Calculated properties

CsF6Li4Rb in Cmmm
functional: DFT-HSE06
calculated minimum direct band gap: 9.161 eV

S4SnY2 in C2/m
functional: DFT-PBEsol
frequency of the lowest Γ-point optical mode (negative values denote imaginary frequencies): 46.49 cm⁻¹
mean high-frequency relative permittivity: 8.265
isotropically averaged refractive index n(λ → ∞): 2.875